Q: What does HSE06 + one-dimensional multiphonon theory give for substitutional Ag on the Al site (Ag_Al) in wurtzite aluminium nitride [P6₃mc] (net magnetization 2 μB (q = 0), 1 μB (q = -1)) (remark: from an extrapolated curve; other routes probably dominate; such values missed their lab check badly, and real capture can be far faster)?
A: The direct multiphonon hole capture cross-section at 300 K, charge state -1 is 1.2e-21 cm², the direct multiphonon hole capture cross-section at 150 K, charge state -1 is 1.3e-21 cm², the direct multiphonon hole capture cross-section at 450 K, charge state -1 is 1.9e-21 cm², the hole capture coefficient C_p at 300 K by direct multiphonon capture, initial charge state -1 is 1.1e-14 cm³/s and the thermal activation energy of σ_p near 300 K, hole capture by the defect in charge state -1 is 0.02 eV.